DFT results

SrMnCl4 [I41/a], double counting: following, kelvin: 600 by PBEsol+DMFT at 600 K -> average long-lived magnetic moment of the Mn atoms from DMFT 4.9 μ_B